Computed values

bare Ru(0001), band of the umbrella of CH3 bonded to Al (one mode per cell) at the reacting site before the step AlMe2* → AlMe* + Me* (earlier: AlMe3 monomer dissociates at its bond to Me), 1.0 nm² cell | DFT-PBEsol (remark: not checked against measurements; one Me had left the Al atom beforehand, which the equation doesn't show; other bonds also changed, which the equation doesn't show) | infrared intensity per cell for polarization perpendicular to the surface 9.6 km/mol
F-terminated α-cristobalite SiO2(101) (4.9 F nm⁻²), etch step (*O)SiF3 + HF(g) + NH3(g) → *OH + NH3(g) + SiF4(g) (HF breaking the last Si-O back bond, with NH3 as the proton's relay; once the site has reacted with 2 HF), 1.63 nm² cell | transition-state theory on RPBE//r2SCAN+rVV10 (remark: r2SCAN+rVV10 missed its lab check on barriers; a barrierless path may exist; a higher saddle may lie on the way; the saddle covers only a later part of the step) | base-10 logarithm of the rate constant k (s⁻¹) for crossing the activation barrier from the initial state of the reaction path at 25 °C 6.4 | base-10 logarithm of the rate constant k (s⁻¹) for crossing the activation barrier from the initial state of the reaction path at 250 °C 9.2 | base-10 logarithm of the rate constant k (s⁻¹) for crossing the activation barrier from the initial state of the reaction path at 600 °C 10.7
amorphous In-Ga-Zn oxide (In:Ga:Zn = 2:1:2), O atom (bonded to 2 In, 1 Ga and 1 Zn; 3.25 Å from the defect) at an O vacancy holding two H (charge +2; as one H on metal and a hydroxyl; the missing O was bonded to 3 In and 1 Zn; nearest metals Zn at 1.9 Å, In at 2.1 Å, In at 2.2 Å, Ga at 3.7 Å and In at 3.8 Å) | DFT (r2SCAN) (remark: not checked against measurements; a learned potential made the glass; without the cell's charged background, about 0.2 eV higher per unit of positive charge; with the core hole its sign may differ) | initial-state contribution to the O 1s binding energy shift from the average over O atoms in the defect-free film 0.28 eV | initial-state oxygen 1s core-electron binding energy minus that of the same atom without the defect 0.76 eV
WSSe/WSSe bilayer whose lower layer has its S side up and upper layer its S side down (Se-W-S then S-W-Se from the bottom), sliding from AbA BcB to AbA CaC, under a vertical pressure of 8 GPa, sites lettered from the bottom, anions in capitals | rev-vdW-DF2 (remark: not checked against measurements; sensitive to the choice of valence shells) | sliding barrier ΔE 61.43 meV per unit cell | sliding barrier per area ΔE/A 6.784 meV Å⁻² | maximum interfacial shear stress between the sliding layers 1814 MPa
amorphous mixed oxide of indium, gallium and zinc in the atomic proportions 1:3:6, O atom (bonded to 2 Ga and 1 Zn; 3.09 Å from the defect) at an O vacancy holding one H (charge -1; as H on metal; the missing O was bonded to 2 Ga and 1 Zn; nearest metals Ga at 1.7 Å, Zn at 1.9 Å, Ga at 2.5 Å, Zn at 3.2 Å and Ga at 3.3 Å) | HSE06 on r2SCAN geometries (remark: such values missed their lab check; a learned potential made the glass; it may ionize in a larger cell; metals trap two of the electrons, and in HSE06 such forms are almost never as stable as charge +1) | C_Q(¹⁷O) -4.74 MHz
bare (111)-oriented copper surface, C atom (in C11H10Co2O5; bonded to O and Co, and to Cu of the surface; C-O 1.17 Å, C-Co 1.84 Å, C-surface Cu 2.05 Å; one of 2 alike) of the adsorbed product of the step CCTBA → CO* + C11H10Co2O5* (CCTBA dissociates at its Co-C bond), coverage 1.14 per nm² | r2SCAN on r2SCAN+rVV10 geometries (remark: the product may have lower forms) | C Bader charge (ground state) 0.82 e | final-state partial charge on C from Bader analysis, including the charge of the core hole 0.15 e | gain in QTAIM electron population of the adsorbate due to the core hole (exaggerates the charge transfer) 1.00 | peak-to-peak variation of the initial-state carbon 1s shift among like atoms 0.08 eV
reaction Al(acac)Cl* → AlCl* + acac* on Al-terminated NiAl(100), acac: acetylacetonate | harmonic transition-state theory on RPBE//rev-vdW-DF2 (remark: the saddle has no imaginary mode on a rigid slab) | log10 of the forward rate constant in s⁻¹ at 200 °C 5.2 | log10 of the forward rate constant in s⁻¹ at 300 °C 6.7 | log10 of the forward rate constant in s⁻¹ at 400 °C 7.8 | log10 of the reverse rate coefficient in s⁻¹ per surface site at 300 °C, for unit coverages of the reacting species 5.1
film of HfO2 on SiO2-covered Si(001), Si atom (bonded to 1 O at 1.68 Å and 3 Si at 2.39 to 2.54 Å; 1.3 Å from the defect's centre; 0.4 Å into the Si from the Si/SiO2 interface at the channel's lower face) at an O vacancy (charge 0; 0.2 Å into the Si from the Si/SiO2 interface at the channel's lower face) in a stack | HSE06 ΔSCF (remark: atoms' shifts narrowly missed their lab check; one small model of the interface; the frozen core made Si's shifts 12% too large in test molecules) | Si 2p binding energy shift with respect to the same atom without the defect -0.68 eV
6-layer stack of BN in Ab Ca Ab Ca Ab Bc stacking, sites lettered from the bottom, anions in capitals | rev-vdW-DF2 (remark: not checked against measurements) | mean electrostatic potential at the atomic positions in layer 2 referenced to that in layer 1 (bottom layer counted first) -102.8 mV | mean electrostatic potential at the atomic positions in layer 3 referenced to that in layer 2 (bottom layer counted first) 132.0 mV | mean electrostatic potential at the atomic positions in layer 4 referenced to that in layer 3 (bottom layer counted first) -130.8 mV | mean electrostatic potential at the atomic positions in layer 5 referenced to that in layer 4 (bottom layer counted first) 134.7 mV | mean electrostatic potential at the atomic positions in layer 6 referenced to that in layer 5 (bottom layer counted first) 108.0 mV
amorphous Ga-Zn oxide (Ga:Zn = 5:1), Ga atom (with a share of the trapped electrons; neighbours O at 1.87, 1.89 and 1.95 Å; nearest metal Ga at 2.39 Å; 4.68 Å from the defect) at interstitial H (charge -1; as a hydroxyl; nearest metals Ga at 2.4 Å, Zn at 2.5 Å, Zn at 2.5 Å, Ga at 2.6 Å and Ga at 2.7 Å) | HSE06 ΔSCF on r2SCAN geometries (remark: not checked against measurements; a learned potential made the glass; metals trap two of the electrons; includes a lasting rearrangement of the glass; without the cell's charged background, about 0.2 eV higher per unit of positive charge) | ΔE_B(Ga 2p) with respect to the pristine-film Ga average -0.25 eV
SiH3SiHSiH3 on Si-terminated C54 TiSi2(111) with preadsorbed CH3CH(CH3)O (4.4 nm⁻²), 1.36 nm² cell | RPBE//rev-vdW-DF2 (remark: the same calculation in rev-vdW-DF2 missed its lab check on clean surfaces; the surface itself rearranges; an adsorbed state may be short-lived; the layer has a lower arrangement that the search missed; the search may have missed a lower arrangement of the layer) | formation energy with SiH4(g) and H2(g) as reference states 3.42 eV | adsorption energy penalty vs. the clean surface (positive = weaker binding) 3.17 eV
pristine TiN(100), C atom (in C4H10N; bonded to 3 H and C; one of 2 alike) of the adsorbed product of the step SiH2(NEt2)2 → SiH2(NEt2)* + NEt2*, coverage 0.86 per nm² | PBEsol ΔSCF on r2SCAN+rVV10 geometries (remark: not checked against measurements; the program warned about the relaxation's electronic state; the product may have lower forms; the hole is probably overscreened in this small cell) | core-level C 1s binding-energy shift (relative to C bonded to 3 H and C in gaseous SiH2(NEt2)2, after adding the adsorbate-free surface's work function) -1.65 eV
bare Co(0001), ordered monolayer of the alcohol C18H38O (R-OH → RO* + ½ H2, R = octadecyl), 3.81 molecules per nm², 1 per cell | rev-vdW-DF2 | N_gauche in the tails 0 per cell | average number of bonds to the surface 3 per molecule | average adsorbate–substrate bond length d(O–Co) 1.99 angstrom
AsB (No. 216), in tension along [221], other stresses relaxed | RPBE (remark: not checked against measurements) | ε_eng at peak tensile stress 15 %
fluorinated monoclinic HfO2(-111) surface at a F coverage of 18.3 nm⁻², ligand transfer F* + SiCl(CH3)3 → Cl* + SiF(CH3)3, which hands Cl to a top Hf atom (originally bonded to 5 F and 3 O), 1.31 nm² cell | r2SCAN+rVV10 (remark: the starting site has a lower form; the surface is metastable, as it has a lower form) | chlorine-hafnium distance in the transition-state geometry, for the bond that forms 2.54 angstrom | silicon-fluorine distance in the transition-state geometry, for the bond that forms 2.01 angstrom | Si-Cl separation at the saddle point (bond broken in the reaction) 2.72 angstrom | lower limit of the imaginary vibrational frequency at the transition state 133 cm⁻¹
diamond cubic Si (No. 227), selenium–germanium defect pair (Se_{Si}–Ge_{Si}), charge +1, spin 1/2, about C3v symmetry, nucleus: Si with 4 Si at 2.35 to 2.36 Å, 5.78 Å from the atom with the most spin, mean of 3 alike | hybrid DFT (HSE06) (remark: probably depends on the cell's size) | atomic spin population (Voronoi partitioning) 0.007 electrons | integrated s spin density inside the atomic PAW sphere 0.002 electrons | p-orbital spin population in the atom's PAW sphere 0.002 electrons
α-AlF3 (01-12) surface with one additional AlF3 unit on it, ligand transfer F* + SOCl2 → Cl* + SOFCl, which hands Cl to the added Al atom (originally bonded to 5 F), 1.92 nm² cell | r2SCAN+rVV10 | zero-point vibrational energy correction to the barrier from the adsorbed state -0.05 eV | difference in zero-point vibrational energy between the transition state and the separated reactants 0.00 eV | zero-point correction to the adsorption energy before reaction 0.04 eV | reaction ZPE change, ΔZPE_rxn (separated products minus separated reactants) -0.01 eV
bare (111)-oriented rhodium surface, surface Rh atom (bonded to 9 Rh, and to Mo of the adsorbate; level with the adsorbate-free surface's top heavy atom) beside intact adsorbed MoOCl4, coverage 1.01 per nm² | r2SCAN+rVV10 (remark: at best metastable, as a reacted form is lower) | smallest bond length d(Rh–Rh) 2.63 angstrom | length of the longest rhodium–rhodium bond 2.71 angstrom | Rh(surface)-Mo(adsorbate) bond distance 2.68 angstrom
amorphous mixed oxide of indium, gallium and zinc in the atomic proportions 1:3:2, In atom (bonded to 5 O; 3.60 Å from the defect) at interstitial H (charge +1; as a hydroxyl; nearest metals Ga at 2.5 Å, Ga at 2.5 Å, Ga at 3.3 Å, Zn at 3.4 Å and Ga at 3.5 Å) | HSE06 on r2SCAN geometries (remark: such values missed their lab check, which had only other elements; a learned potential made the glass) | ¹¹⁵In quadrupole coupling C_Q (eQV_zz/h) -148 MHz
F(ads) on Al3Ta(110) (Al termination, C precoverage 9.3 nm⁻²), 1.4 nm² cell | rev-vdW-DF2 (remark: this method missed its lab check on clean surfaces; the surface itself rearranges; the layer rearranges into a lower form than its reference; the search may have missed a lower arrangement of the layer; may include a further rebuilding of the surface) | surface binding energy of the adsorbate, E_b (negative if bound) -6.80 eV | adsorption energy penalty vs. the clean surface (positive = weaker binding) -1.22 eV
amorphous In-Ga oxide (In:Ga = 1:2), Ga atom (neighbours O at 1.84, 1.86 and 1.88 Å; nearest metal Ga at 3.01 Å; 2.94 Å from the defect) with the most spin in its sphere at an O vacancy holding one H (charge 0; as H on metal; the missing O was bonded to 1 In and 2 Ga; nearest metals Ga at 1.8 Å, In at 2.2 Å, Ga at 2.3 Å, Ga at 3.3 Å and Ga at 3.7 Å) | LAK on r2SCAN geometries (remark: not checked against measurements; a learned potential made the glass; the isotropic part lacks core polarization; this form is never the stable one in HSE06) | A_iso(⁶⁹Ga) 2701 MHz | principal ⁶⁹Ga hyperfine coupling constant of smallest magnitude 2618 MHz | ⁶⁹Ga hyperfine tensor eigenvalue of second-largest magnitude 2619 MHz | ⁶⁹Ga hyperfine coupling A_zz (largest-magnitude principal value) 2866 MHz
thermal ALD of Ir on Ir(100) from Ir(EtCp)(chd), then N2H4, doses: 10 Pa for 2 s then 100 Pa for 10 s, with 5 s purges, chd: 1,3-cyclohexadiene | a mean-field microkinetic model on rev-vdW-DF2 (worse than guessing on published processes) (remark: this model missed its lab check; the model has no sink for the precursor's carbon, so any that stays limits growth; rests on which adsorbates are assumed to crowd each other; the precursor may go on decomposing, so the real window may end far lower; the film may be impure) | ALD window lower temperature limit, 50–400 °C scan 325 °C
InGaZnO4 in the amorphous phase, Ga atom (bonded to 4 O; 3.94 Å from the defect) at an O vacancy with one H 2.3 Å away (charge -1; as H on metal; the missing O was bonded to 3 In and 1 Ga; the metals nearest to the vacant site are In at 1.9 Å, In at 1.9 Å, Ga at 2.1 Å, In at 2.6 Å and Ga at 3.6 Å) | DFT (r2SCAN) (remark: not checked against measurements; a learned potential made the glass; it may ionize in a larger cell; metals trap two of the electrons, and in HSE06 such forms are almost never as stable as charge +1; without the cell's charged background, about 0.2 eV higher per unit of positive charge; with the core hole its sign may differ) | initial-state contribution to the Ga 1s binding energy shift from the average over Ga atoms in the defect-free film 0.17 eV | initial-state gallium 1s core-electron binding energy minus that of the same atom without the defect 0.01 eV
the reactant complex of the gas-phase abstraction Mo((CH3)3CN)2Cl2 + SiCl3 → Mo((CH3)3CN)2Cl + SiCl4, doublet | ωB97X-D3(BJ) | Mo–Cl separation for the bond that undergoes scission in the reaction 2.30 angstrom | MBO(Mo–Cl) for the bond broken during the reaction 1.01 | silicon–chlorine distance for the bond that the reaction forms 3.22 angstrom | silicon-chlorine bond order from Mayer analysis for the bond that the reaction forms 0.00
(110) surface of CuCl, reaction Cu* + Cl* + THF(g) → Cu vacancy + CuCl(THF)(g) at a top Cu atom (originally bonded to 3 Cl), 1.60 nm² cell | ωB97M-V//r2SCAN+rVV10 (remark: not checked against measurements; the whole slab distorted, so it may not be the real surface) | overall energy of reaction per atom etched 1.33 eV
an N vacancy near the interface of SiO2 on the polar faces of Al0.25Ga0.75N, 0.7 Å into the Al0.25Ga0.75N from interface 2, the N face, (000-1), of Al0.25Ga0.75N against SiO2, total charge +1, reaction: among the atoms of the N vacancy + H2, a step that breaks Al-H, Ga-H, Ga-H and Si-H and forms Al-H, Ga-H, Ga-H and Si-H | HISS (remark: one path at one site in one model; not checked against measurements) | reaction energy 0.00 eV
P3̅m1 HfS2 with Ta at 3.1×10²⁰ cm⁻³ on 2.08% of Hf sites, bulk layered crystal, periodic array of neutral dopants, at the undoped r2SCAN+rVV10 lattice, no spin-orbit coupling | TASK on r2SCAN+rVV10 geometries (remark: not checked against measurements; other states lie between the host-like edges) | computed shift in bandgap energy from the undoped to the doped crystal (host-like band edges) -0.032 eV
diamond(100)-(2×1), with one H on each dimer atom, etch step (*C)2(*CH)CH + CF3(g) → (*C)2(*CH)C• + CHF3(g) (CF3• taking H), 1.01 nm² cell | r2SCAN+rVV10 (remark: its k-points omit Γ, so the gap may be too wide) | slab HOMO energy vs. vacuum before the reaction step -4.66 eV | E_LUMO − E_vac of the slab before reaction -0.30 eV | highest occupied energy level of the slab relative to vacuum after the reaction step and removal of any gaseous product -4.33 eV
amorphous mixed oxide of indium, gallium and zinc in the atomic proportions 1:4:1, In atom (with a share of the trapped electrons; neighbours O at 2.12, 2.20, 2.34 and 2.50 Å; nearest metal Ga at 2.67 Å; 1.83 Å from the defect) at an O vacancy holding one H (charge -1; as H on metal; the missing O was bonded to 1 In, 1 Ga and 1 Zn; nearest metals Ga at 1.5 Å, In at 1.8 Å, Zn at 2.3 Å, In at 3.4 Å and Ga at 3.6 Å) | DFT (r2SCAN) (remark: not checked against measurements; a learned potential made the glass; metals trap two of the electrons, and in HSE06 such forms are almost never as stable as charge +1; without the cell's charged background, about 0.2 eV higher per unit of positive charge; with the core hole its sign may differ) | initial-state contribution to the In 1s binding energy shift from the average over In atoms in the defect-free film 0.08 eV | initial-state indium 1s core-electron binding energy minus that of the same atom without the defect 0.23 eV
gas-phase dissociative electron attachment e⁻ + SnMe3(NiPr2) → SnMe2(NiPr2) + CH3⁻ | ωB97M-V//ωB97X-D3(BJ) (remark: not checked against measurements) | thermochemical threshold at 0 K 2.80 eV
cubic La2O3 (Ia-3), interstitial Ti | hybrid DFT (HSE06) (remark: a lower state may be missing; this method missed its lab check on levels) | zero-phonon line for hole capture in charge state +3 3.06 eV | relaxation energy for hole capture in charge state +3 1.27 eV | mean phonon energy ħω for hole capture at q = +3 66 meV | S (Huang–Rhys, lower bound) for h⁺ capture at q = +3 19.3 | classical barrier ΔE_b for non-radiative hole capture in the +3 charge state 0.64 eV | PL band maximum ħω_max for radiative capture of a VBM hole in charge state +3 1.80 eV
the aqueous oxidation of the Ge-Si bond of GeH(OH)2-SiH3 (a cluster model of SiGe) by H2SO5, 3 further explicit waters, etchant at 1 mol/L, its parts already together, multistep oxidation | r2SCAN-D4/SMD//B3LYP-D4 (remark: this method missed its lab check) | G(reactant complex) − G(separated reactants) at 25 °C -3.6 kJ mol⁻¹ | Gibbs activation energy ΔG‡ of TS1 measured from the separate reactants (2 H transfers with formation of the Si-O bond, 25 °C) 59.0 kJ mol⁻¹ | free energy at 25 °C of the 1st intermediate, before bond scission, taking the separated reactants as zero 59.9 kJ mol⁻¹ | ΔG(TS2, Ge–Si cleavage + H transfer) vs. separated reactants at 25 °C 66.2 kJ mol⁻¹ | free energy of INT2 (bond broken, no replacement group bound) with respect to the isolated reactants at 25 °C 15.5 kJ mol⁻¹ | Gibbs energy of the third transition state relative to the separated reactants (Ge-O forms, O-O breaks and 3 H transfers, 25 °C) 27.1 kJ/mol